Computed values

[GGA-PBEsol] rhombohedral In3ScO6 (R3), constrained to the Y3ScO6 lattice: mean distance to the nearest neighbour = 2.168 Å, mean distance from the In site to its 6 nearest neighbours = 2.255 Å